We ran r²SCAN on CeGdCu2O2Se2 (#99) and found that its Cu NQCC (absolute value) is 2.62 MHz, its maximum copper nuclear quadrupole resonance (NQR) frequency is 1.31 MHz, its V_zz at the O nucleus is -1.06 ×10²¹ V/m², its O-site field-gradient asymmetry parameter is 0.32, its O NQCC (absolute value) is 0.654 MHz and its maximum oxygen nuclear quadrupole resonance (NQR) frequency is 0.192 MHz.
When TlNiTc2O8 (#12) is calculated with r2SCAN+U, the number of electrons in occupied 4d states per Tc atom is 4.3, the mean energy of the filled technetium 4d states measured from the Fermi level is -7.27 eV, the number of electrons in occupied 2p states per O atom is 4.7 and the mean energy of the filled oxygen 2p states measured from the Fermi level is -5.37 eV.
When Pd8GaSb2 (Immm) is calculated with r²SCAN, the theoretical electronic band gap E_g with SOC included is 0.00 eV.
We ran r²SCAN on Rb3Na2GaF9 (#164) and found that its V_zz at the Na nucleus is -0.23 ×10²¹ V/m², its Na-site field-gradient asymmetry parameter is 0.00, its Na NQCC (absolute value) is 0.590 MHz, its maximum sodium nuclear quadrupole resonance (NQR) frequency is 0.295 MHz and its V_zz at the Ga nucleus is 0.00 ×10²¹ V/m².
We ran r2SCAN+rVV10 on C11H9F2NO2 (#2) and found that its modulus of rigidity (G) is 6.2 GPa, its E-modulus is 16.1 GPa, its Poisson's ratio is 0.30, its density is 1.61 g/cm3, its incompressibility K is 12.0 GPa and its elastic anisotropy index Aᵁ is 5.1.
We ran r2SCAN+rVV10 on RbSn3As3 (#62) and found that its formation energy from the elements is -0.3 eV/atom.
When HgCrBr3 (#148) is calculated with HSE06, the magnitude of the largest Cr magnetic moment within atomic spheres is 2.94 μ_B.
When BaCd2CoF8 (#10) is calculated with r2SCAN+U, the net magnetization is 0.19 T.
When CsCl-type PuRu (Pm-3m) is calculated with r²SCAN, the bulk modulus B_0 is 126 GPa.
We ran r2SCAN+rVV10 on C16H24N2NiO14S2 (#2) and found that its nearest-neighbour H–O distance is 0.97 angstrom, its nearest-neighbour H–C distance is 1.08 angstrom, its nearest-neighbour N–O distance is 1.24 angstrom, its nearest-neighbour C–O distance is 1.26 angstrom, its d_NN(C–C) is 1.37 angstrom and its nearest-neighbour C–S distance is 1.73 angstrom.
We ran r²SCAN on Mg6Rh2Pt (#164) and found that its C11 is 164 GPa, its C12 is 66.5 GPa, its C13 is 39.6 GPa, its C33 is 156 GPa, its C44 is 40.4 GPa and its C14 is -16.5 GPa.
When gold(III) fluoride (#167) is calculated with r²SCAN, the conduction-band effective mass is 0.74 m_0.
When CeAc2N3 (#36) is calculated with r²SCAN, the atomic volume is 23 Å3/atom.
When InGaMoO6 (#102) is calculated with r²SCAN, the number of electrons in occupied 5s states per In atom is 0.5, the occupied In 5s band centre relative to the VBM is -5.38 eV, the number of electrons in occupied 5p states per In atom is 0.6, the occupied In 5p band centre relative to the VBM is -3.75 eV, the number of electrons in occupied 4s states per Ga atom is 0.5 and the occupied Ga 4s band centre relative to the VBM is -6.22 eV.
We ran r2SCAN+U on Na3NiGa2O6 (#12) and found that its number of electrons in occupied 3d states per Ni atom is 8.1, its occupied Ni 3d band centre relative to the VBM is -3.30 eV, its number of electrons in occupied 4s states per Ga atom is 0.5, its occupied Ga 4s band centre relative to the VBM is -5.78 eV, its number of electrons in occupied 4p states per Ga atom is 0.7 and its occupied Ga 4p band centre relative to the VBM is -3.90 eV.
When MgMnB4 (#191) is calculated with r²SCAN, the V_zz at the Mg nucleus is 0.05 ×10²¹ V/m², the Mg-site field-gradient asymmetry parameter is 0.00, the Mg NQCC (absolute value) is 0.219 MHz, the maximum magnesium nuclear quadrupole resonance (NQR) frequency is 0.066 MHz, the V_zz at the Mn nucleus is 2.22 ×10²¹ V/m² and the Mn-site field-gradient asymmetry parameter is 0.00.